With r2SCAN-D4//ωB97X-D3(BJ), we obtain for the electron-induced dipolar dissociation of gaseous CHF2CHF into H⁻ and CHF2CF⁺ (parent molecule: 1,2,2-trifluoroethyl radical) (remark: not checked against measurements) a thermodynamic threshold (T = 0 K) of 13.34 eV. Calculations on the electron-induced dipolar dissociation of gaseous PdOBr into Br⁻ and PdO⁺ with r2SCAN-D4//ωB97X-D3(BJ) (remark: not checked against measurements) yield a thermodynamic threshold (T = 0 K) of 8.47 eV.